First-principles data

AgIn2Sn2 [I4mm], neutral In-on-Ag antisite, 25-atom cell
functional: HSE06
electronic DOS in a window of about ±0.4 eV centered on the Fermi energy: 0.424 states/eV per atom

tetragonal ScTi2Ru3 [P4/mmm], neutral vacancy on the scandium sublattice, 54-site supercell
functional: PBEsol
remark: doubtful
electronic DOS in a window of about ±0.4 eV centered on the Fermi energy: 0.469 states/eV per atom

Bi5S7 [C2/m], neutral S vacancy (site 3 of 4), 36-atom cell
functional: BEEF-vdW
electronic DOS in a window of about ±0.4 eV centered on the Fermi energy: 0.219 states/eV per atom

monoclinic Hf5Ta2C7 [C2/m], neutral vacancy on the carbon sublattice (site 4 of 4), 42-site supercell
functional: GAM
electronic DOS in a window of about ±0.4 eV centered on the Fermi energy: 0.231 states/eV per atom

triclinic Pd7Al3 [P-1], mercury incorporated on the aluminum sublattice (10-fold site), 1-in-9 replacement
functional: BEEF-vdW
electronic DOS in a window of about ±0.4 eV centered on the Fermi energy: 0.317 states/eV per atom

monoclinic WMo3ReS10 [Cm]
functional: HSE06+D3(BJ)
electronic DOS in a window of about ±0.4 eV centered on the Fermi energy: 0.202 states/eV per atom

Pt2In3 [P-3m1], Hg substituting for In (11-fold site), 1 in 18
functional: PBEsol
electronic DOS in a window of about ±0.4 eV centered on the Fermi energy: 0.252 states/eV per atom

rhombohedral Sb [R-3m], Au substituting for Sb, 3.12% Au
functional: AM05
electronic DOS in a window of about ±0.4 eV centered on the Fermi energy: 0.309 states/eV per atom

tetragonal VPt2Pd [P4/mmm]
functional: r2SCAN
electronic DOS in a window of about ±0.4 eV centered on the Fermi energy: 0.907 states/eV per atom
spin polarization ratio near the Fermi energy: 59.31 %
maximum atom-resolved spin moment: 1.676 Bohr magnetons

monoclinic In4Se3S2 [C2/m]
functional: r²SCAN+SOC
electronic DOS in a window of about ±0.4 eV centered on the Fermi energy: 0.233 states/eV per atom

rhombohedral Mn3FeS6 [R-3], titanium incorporated on the manganese sublattice (site 1 of 2), 1-in-9 replacement
functional: r2SCAN
electronic DOS in a window of about ±0.4 eV centered on the Fermi energy: 0.592 states/eV per atom
spin polarization ratio near the Fermi energy: 28.21 %
net spin magnetisation per cell: 41.48 Bohr magnetons
maximum atom-resolved spin moment: 4.018 Bohr magnetons

rhombohedral Ba6PdAu2Ag [R3], neutral vacancy on the barium sublattice (site 2 of 2), 30-site supercell
functional: HSE06
electronic DOS in a window of about ±0.4 eV centered on the Fermi energy: 0.588 states/eV per atom

tetragonal Fe5Pt3Ni2 [P4/mmm]
functional: r2SCAN
electronic DOS in a window of about ±0.4 eV centered on the Fermi energy: 0.677 states/eV per atom
spin polarization ratio near the Fermi energy: -57.46 %
maximum atom-resolved spin moment: 3.259 Bohr magnetons

Ti4Rh2Pt2CuAg3Al4 [I-42m]
functional: r²SCAN-L
electronic DOS in a window of about ±0.4 eV centered on the Fermi energy: 0.589 states/eV per atom

hexagonal Mo2Ga2C [P63/mmc], silicon incorporated on the gallium sublattice, 1-in-16 replacement
functional: SOGGA
electronic DOS in a window of about ±0.4 eV centered on the Fermi energy: 0.418 states/eV per atom

Sc3Pd2 [R-3]
functional: PBEsol
electronic DOS in a window of about ±0.4 eV centered on the Fermi energy: 1.098 states/eV per atom

orthorhombic CaMg2Rh [Cmcm], neutral vacancy on the magnesium sublattice, 32-site supercell
functional: PBEsol
electronic DOS in a window of about ±0.4 eV centered on the Fermi energy: 0.474 states/eV per atom

tetragonal Ni4PdGa3 [P4/mmm]
functional: PBEsol
electronic DOS in a window of about ±0.4 eV centered on the Fermi energy: 0.433 states/eV per atom

La2Ir3RhGe4 [P-4m2]
functional: r2SCAN
electronic DOS in a window of about ±0.4 eV centered on the Fermi energy: 0.509 states/eV per atom

MgY2Cu2 [P4/mbm], Lu substituting for Y, 12.5% Lu
functional: r²SCAN+D3(BJ)
electronic DOS in a window of about ±0.4 eV centered on the Fermi energy: 0.804 states/eV per atom

tetragonal cerium fluorosulfide (CeSF) [P4/nmm]
functional: r2SCAN
electronic DOS in a window of about ±0.4 eV centered on the Fermi energy: 0.967 states/eV per atom
spin polarization ratio near the Fermi energy: 98.87 %
maximum atom-resolved spin moment: 0.948 Bohr magnetons

rhombohedral YZr3Al8 [R3m], neutral vacancy on the aluminum sublattice (site 4 of 4), 36-site supercell
functional: SG4
electronic DOS in a window of about ±0.4 eV centered on the Fermi energy: 0.530 states/eV per atom

Cr2Ir9Ni [P4/mmm], neutral Cr-on-Ir antisite (site 3 of 4), 48-atom cell
functional: PBEsol
remark: doubtful
electronic DOS in a window of about ±0.4 eV centered on the Fermi energy: 0.948 states/eV per atom
spin polarization ratio near the Fermi energy: 8.47 %
net spin magnetisation per cell: 2.194 Bohr magnetons
maximum atom-resolved spin moment: 1.025 Bohr magnetons

monoclinic Ba4AgGe [C2/c], neutral vacancy on the barium sublattice (site 1 of 2), 24-site supercell
functional: r2SCAN
electronic DOS in a window of about ±0.4 eV centered on the Fermi energy: 0.834 states/eV per atom

rhombohedral Nb2VWC3 [R3m], neutral niobium on the tungsten site, 28-site supercell
functional: optB88-vdW
electronic DOS in a window of about ±0.4 eV centered on the Fermi energy: 0.410 states/eV per atom

trigonal Ti5NbC2N4 [P3m1], neutral vacancy on the titanium sublattice (site 4 of 5), 48-site supercell
functional: PBEsol
electronic DOS in a window of about ±0.4 eV centered on the Fermi energy: 0.301 states/eV per atom

PbSn2HgTe4 [P2/m], neutral Te-on-Sn antisite (site 1 of 2), 32-atom cell
functional: HSE06
electronic DOS in a window of about ±0.4 eV centered on the Fermi energy: 0.257 states/eV per atom

cubic LaMnAl3 [Pm-3m], neutral aluminum on the lanthanum site, 40-site supercell
functional: PBEsol
electronic DOS in a window of about ±0.4 eV centered on the Fermi energy: 0.408 states/eV per atom

tetragonal Ca2CoPt3Si4 [P-4m2]
functional: BEEF-vdW
electronic DOS in a window of about ±0.4 eV centered on the Fermi energy: 0.466 states/eV per atom
spin polarization ratio near the Fermi energy: 3.55 %
maximum atom-resolved spin moment: 0.651 Bohr magnetons

tetragonal Ta2Co [I4/mcm], aluminum incorporated on the cobalt sublattice, 1-in-8 replacement
functional: BEEF-vdW
remark: doubtful: the average over energy may be far from the value at the Fermi level itself, and can even change the other way
electronic DOS in a window of about ±0.4 eV centered on the Fermi energy: 0.993 states/eV per atom

tetragonal HfZr3NbN5 [I4mm]
functional: HSE06
electronic DOS in a window of about ±0.4 eV centered on the Fermi energy: 0.291 states/eV per atom

orthorhombic AuAg14Zn [Amm2], neutral zinc on the silver site (site 1 of 7), 32-site supercell
functional: vdW-DF2
electronic DOS in a window of about ±0.4 eV centered on the Fermi energy: 0.257 states/eV per atom